First-principles data

| Crystal | Symmetry | Case | Method | Maximum displacement of a host atom from its unrelaxed position [angstrom] |
|---|---|---|---|---|
| Al6Se5S | Cm | neutral Se interstitial, 36-atom cell | PBE+D3(BJ) | 3.008 |
| Sb4Se3Te3 | Pm | neutral Te-on-Se antisite (site 1 of 6), 40-atom cell | PBE+D3(BJ) | 0.117 |
| monoclinic InN5Sc2Y2 | C2/m, No. 12 | neutral hydrogen interstitial, 30 atoms/cell | DFT (PBE) | 0.276 |
| NiAs-type platinum monobismuthide | - | neutral native bismuth interstitial, 32 atoms/cell | DFT-LDA | 2.602 |
| hcp Mg | P63/mmc | neutral H interstitial, 36-atom cell | r2SCAN meta-GGA | 0.075 |
| hexagonal MoTe4W | P-6m2, No. 187 | neutral native tellurium interstitial, 24 atoms/cell | rev-vdW-DF2 | 0.424 |
| orthorhombic Al2PbS4 | Cccm, No. 66 | neutral fluorine interstitial, 28 atoms/cell | DFT (PBEsol) | 0.650 |
| orthorhombic Ge2Si5 | Imm2, No. 44 | neutral copper interstitial, 28 atoms/cell | DFT (PBEsol) | 0.097 |
| Pb3ZrTi2O9 | P4mm | neutral Zr interstitial, 30-atom cell | DFT-LDA | 1.001 |
| hexagonal HSeY | P-6m2, No. 187 | neutral lithium interstitial, 24 atoms/cell | DFT (PBEsol) | 0.099 |
| tetragonal CaIn3Sn3Zr | P4mm, No. 99 | neutral native tin interstitial, 32 atoms/cell | DFT (PBE) | 1.401 |
| trigonal AsGa3Sb2 | P3m1, No. 156 | neutral copper interstitial, 24 atoms/cell | DFT (PBE) | 0.203 |